Calculated properties

Calculations on asymmetric coincidence-site-lattice GB in bcc Mo, Σ = 75, 52.2°, (3 -4 0)/(2 -11 10), with C interstitial (MLFF-screened site, rank 72 out of 140 counting from the most stable, areal solute concentration 0.67 atoms/nm²) with DFT (PBEsol) (remark: not checked against measurements) yield a segregation energy relative to the most stable bulk Mo site (negative = bound) of -0.89 eV.